Simulation summary

Within PBEsol, the band of the antisymmetric N-H stretch of weakly hydrogen-bonded NH2 bonded to Hf and Si (mixed with the N-H stretch of weakly hydrogen-bonded NH bonded to two Si; one mode per cell) at the reacting site after the step N-H* + Hf(NMe2)4 → N-Hf(NMe2)3* + HNMe2 on β-Si3N4(0001) functionalized with NH2 at 6.0/nm² and NH at 6.0/nm² (supercell cross-section 1.5 nm²) (remark: the product may have lower forms) is found to have a ⟨d⟩ of the stretching bonds of 1.027 Å.
The band of the antisymmetric C-H stretch of CH3 bonded to Si (the higher in wavenumber of 2 such; 3 modes per cell) at the reacting site after the step O-H* + O-SiMe2(NMe2)* → (O)2SiMe2* + HNMe2 (earlier: SiMe2(NMe2)2 binds at O-H and loses NMe2 as HNMe2) on amorphous InGaZnO4 with 6.9 OH/nm² (supercell cross-section 1.2 nm²) was studied in rev-vdW-DF2 (remark: one small patch, and a learned potential made the glass; the product may have lower forms), where its ⟨d⟩ of the stretching bonds equals 1.102 Å.
The band of the antisymmetric Ru-C stretch of CH bonded to two C and Ru (the lower in wavenumber of 2 such; 3 modes per cell) at the reacting site after the step RuCp2 → C10H9Ru* + H* (RuCp2 dissociates at a C-H bond of a ring) on Ru(0001)-(2×2)-O (hcp hollow, 1/4 ML) (supercell cross-section 1.0 nm²) was studied in r²SCAN+rVV10 (remark: the product may have lower forms), where its ⟨d⟩ of the stretching bonds equals 2.182 Å, its k∥ (Cartesian, interatomic, along the bond) equals 6.2 eV/Å² and its relative weight of the specified vibration in the band equals 64 %.
Within PBEsol, the band of the Ge-H stretch of GeH bonded to Ge and two Si (one mode per cell) at the reacting site before the step CH3* + H* → CH4(g) (at two bonded surface atoms (Ge-CH3 and Ge-H)) on otherwise H-covered Si(110) (1.3 nm² cell) is found to have a ⟨d⟩ of the stretching bonds of 1.550 Å.